SrPbTi2O6 [P4/mmm], +2% isotropic strain within the (001) plane | LDA | calculated bandgap 1.79 eV [lab value: Pb0.5Sr0.5TiO3 (alloy): optical gap = 3.55 eV (film)]
CaPb2 [P6_3/mmc] | optB88-vdW | calculated bandgap 0.00 eV
SnSiS4 [I-4], on the lattice of SnGeS4 | LDA | calculated bandgap 2.05 eV
ZrSi4GeN8 [I-4], +1.6% biaxial strain in the (001) plane | HSE06@PBE | calculated bandgap 3.56 eV